When BiCa2MgSb (space group Cmc21, no. 36) is calculated with HSE06 + spin-orbit coupling, the undoped carriers of each sign (300 K) is 4.8e+15 per cm³, the undoped carriers of each sign (600 K) is 4.5e+17 per cm³ and the undoped carriers of each sign (900 K) is 2.8e+18 per cm³. We ran r²SCAN + spin-orbit coupling on Bi2ClO4Y (space group P4/mmm, no. 123) and found that its undoped carriers of each sign (900 K) is 2.4e+15 per cm³. When Al2Te5 (space group C2/m, no. 12) is calculated with HSE06 + spin-orbit coupling, the undoped carriers of each sign (900 K) is 2.2e+16 per cm³. When FeSi-type RhSn is calculated with r²SCAN + spin-orbit coupling (remark: The undoped crystal's own electrons and holes change the coefficient by 10 μV/K or more up to 10²¹ per cm³ at 300 K, up to 10²¹ at 600 K and up to 10²¹ at 900 K, and the second set's often at heavier doping and lower temperature too. Those values hang on the overlap, and on giving electrons and holes the same relaxation time. HSE06 gives these bands no gap), the undoped carriers of each sign (300 K) is 6e+20 per cm³, the undoped carriers of each sign (600 K) is 7.1e+20 per cm³ and the undoped carriers of each sign (900 K) is 8.9e+20 per cm³. When ordered SrTe0.8S0.2 (space group I4/mmm, no. 139) is calculated with r²SCAN + spin-orbit coupling, the undoped carriers of each sign (900 K) is 6.7e+14 per cm³. When ordered Ba1.5Ca0.5Ge (space group Ibam, no. 72) is calculated with HSE06 + spin-orbit coupling, the undoped carriers of each sign (300 K) is 9.6e+15 per cm³, the undoped carriers of each sign (600 K) is 8.3e+17 per cm³ and the undoped carriers of each sign (900 K) is 5.7e+18 per cm³. We ran r²SCAN + spin-orbit coupling on ordered Hg0.2Cd0.8S (space group R3m, no. 160) (remark: The undoped crystal's own electrons and holes change the coefficient by 10 μV/K or more up to 10¹⁸ per cm³ at 900 K, and the second set's often at heavier doping and lower temperature too. Those values hang on the gap, and on giving electrons and holes the same relaxation time. r2SCAN usually makes a gap too narrow. HSE06 gives these bands a gap of 1.54 eV) and found that its undoped carriers of each sign (600 K) is 2.6e+15 per cm³ and its undoped carriers of each sign (900 K) is 1e+17 per cm³. We ran HSE06 + spin-orbit coupling on N2WZn (space group P63mc, no. 186) and found that its undoped carriers of each sign (300 K) is 1.6e+16 per cm³, its undoped carriers of each sign (600 K) is 1.4e+18 per cm³ and its undoped carriers of each sign (900 K) is 8.6e+18 per cm³.